At the HSE06 level, scheelite-type strontium molybdate(VI) (I4$_{1}$/a) shows a computed bandgap of 5.4 eV. According to Boltzmann equation in the hybrid HSE06, dialuminum tritelluride (Al$_{2}$Te$_{3}$) (Cc) has a HSE06 BTE fraction of phonon thermal conductivity arising from intermode tunneling at room temperature of 1.97 %, an anisotropy factor κ$_{lat}$(max)/κ$_{lat}$(min) at room temperature from the BTE with the HSE06 hybrid functional of 1.59, a HSE06-BTE phonon thermal conductivity at room temperature, minimised over all directions of 2.33 W/m·K, a HSE06 mean relative line width of the phonon modes at room temperature from the Peierls-Boltzmann equation of 0.95 % and an average lattice thermal conductivity at room temperature (HSE06) of 2.8 W/m·K. According to r²SCAN, Y$_{11}$Mg$_{9}$Ni$_{4}$ (Cmmm) (remark: the magnetic order is undecided) has a largest site-resolved magnetic moment of 0.17 μB, a spontaneous magnetization of 0.02 T, a magnitude of the spin polarization at the Fermi level of 2 % and an E(lowest non-FM order) − E(FM) of 0.0 meV per magnetic atom. According to r²SCAN+U, Sr2Mo3O8 (P63mc) has a formation energy of -2.3 eV/atom. According to r²SCANh, Bi2Ti4O11 (C2/c) has a formation energy of -2.8 eV/atom. At the r²SCAN, with independent particles level, Zr$_{5}$Sn$_{3}$ (P6$_{3}$/mcm) shows a k (film, λ = 193 nm) of 2.40 and a 193 nm refractive index (RI) of the film of 2.00. According to r²SCAN, Dy$_{2}$Ni$_{12}$As$_{7}$ (P$\bar{6}$) has a formation energy of -0.6 eV/atom. According to r²SCAN+rVV10, CaAl2Si2-type BaMg2As2 (P-3m1) has a D$_{calc}$ of 4.18 g/cm³, a signed distance to the hull of all other phases (positive above) of -126 meV per atom and a cohesive energy E$_{c}$ of 3.55 eV/atom. According to r²SCAN, a (411) slab of Fe$_{5}$Al$_{2}$B (I4/mcm) has an E$_{vac}$ − E$_{F}$ of 4.5 eV. According to r²SCAN, CaHgSn (P63mc) has an atomic volume of 26 Å^3/atom. At the Boltzmann equation in the hybrid HSE06 level, alpha-gallium(III) fluoride (temperature: 300) shows a direction-averaged lattice thermal conductivity κ$_{lat}$ at room temperature from the HSE06 phonon BTE of 8.11 W/m·K, a HSE06-BTE phonon thermal conductivity at room temperature, minimised over all directions of 7.14 W/m·K, an anisotropy factor κ$_{lat}$(max)/κ$_{lat}$(min) at room temperature from the BTE with the HSE06 hybrid functional of 1.41, a HSE06 mean relative line width of the phonon modes at room temperature from the Peierls-Boltzmann equation of 2.30 % and a HSE06 BTE fraction of phonon thermal conductivity arising from intermode tunneling at room temperature of 5.09 %. At the r²SCAN+rVV10 level, Cd$_{5}$SeS$_{4}$ (I$\bar{4}$) shows a K$_{0}$ of 61 GPa. According to anisotropic Eliashberg theory in r²SCAN, Y$_{4}$ZrN$_{5}$ (I4/m) has an anisotropic Migdal–Eliashberg critical temperature T$_{c}$ calculated with r²SCAN of 0.3 K. According to r²SCAN+rVV10, a (112) slab of AgCuZnSnTe$_{4}$ (I$\bar{4}$) has a surface formation energy of 0.5 J m⁻². At the Meep, on r²SCAN level, La$_{2}$CdGe$_{3}$ (Pnma) shows a wire-grid PER at 193 nm of 14.3 dB and a wire-grid transmission for the passed polarisation at 193 nm of 29 %. At the r²SCAN level, Fe5AlSi4 (P4/mmm) shows a G of 158 GPa and a Young's modulus E of 393 GPa. According to r²SCAN+U, Cu$_{2}$CoSiO$_{5}$ (C2/m) has a D$_{calc}$ of 4.75 g/cm³ and a signed distance to the hull of all other phases (positive above) of 37 meV per atom. At the Boltzmann equation in the hybrid HSE06 level, C2A (Ca$_{2}$Al$_{2}$O$_{5}$) (Ima2) (temperature: 300) shows a direction-averaged lattice thermal conductivity κ$_{lat}$ at room temperature from the HSE06 phonon BTE of 4.92 W/m·K, a HSE06-BTE phonon thermal conductivity at room temperature, minimised over all directions of 4.26 W/m·K, an anisotropy factor κ$_{lat}$(max)/κ$_{lat}$(min) at room temperature from the BTE with the HSE06 hybrid functional of 1.32, a HSE06 mean relative line width of the phonon modes at room temperature from the Peierls-Boltzmann equation of 3.65 % and a HSE06 BTE fraction of phonon thermal conductivity arising from intermode tunneling at room temperature of 18.34 %. According to LDA, TaVB$_{4}$ (P6/mmm) has a spin-fluctuation contribution μ$_{s}$ to the electron-electron repulsion of 0.26. At the r²SCAN level, the (100) surface of PbPdF4 (I4/mcm) shows a surface formation energy of 0.4 J m⁻². According to vdW-DF-cx, LiPb$_{3}$O$_{6}$ (R3) has a formation energy of -1.1 eV/atom. According to r²SCAN, a (001) slab of monoclinic distrontium silicate has a VBM depth below vacuum of 4.5 eV. At the r²SCAN level, In$_{4}$AsP$_{3}$ (Amm2) shows a r2SCAN-calculated ε$_{inf}$ of 10.41. At the r²SCAN+U level, βII-lithium iron orthosilicate shows a formation energy of -2.5 eV/atom.